DFT results

## Al5InGa2Sb2As6 (Pm), -1% uniaxial strain along [010]
DFT (PBE) results
hole mass (harmonic mean over directions): 0.285 m_e